{"formula": "AgGaSe₂O₈", "sg": "C2/m", "xc": "DFT-r2SCAN", "∂Eg/∂p [meV/GPa]": 38.8, "theoretical volumetric deformation potential of the energy gap [eV]": -1.41, "bulk modulus [GPa]": 36.3}
{"formula": "Ag₃YF₆", "sg": "R3̄c", "xc": "DFT-r2SCAN", "∂Eg/∂p [meV/GPa]": -83.9, "theoretical volumetric deformation potential of the energy gap [eV]": 2.34, "theoretical logarithmic volume derivative of the minimum direct bandgap [eV]": 0.65, "bulk modulus [GPa]": 27.9}
{"formula": "Cs₃HSe₂O₈", "sg": "C2/m", "xc": "DFT-r2SCAN", "∂Eg/∂p [meV/GPa]": 55.5, "theoretical volumetric deformation potential of the energy gap [eV]": -1.20, "theoretical logarithmic volume derivative of the minimum direct bandgap [eV]": -1.73, "bulk modulus [GPa]": 21.6}
{"formula": "SrAs₂Se₄", "sg": "P1", "xc": "r2SCAN+rVV10", "∂Eg/∂p [meV/GPa]": -72.5, "theoretical volumetric deformation potential of the energy gap [eV]": 1.60, "theoretical logarithmic volume derivative of the minimum direct bandgap [eV]": 1.50, "bulk modulus [GPa]": 22.0}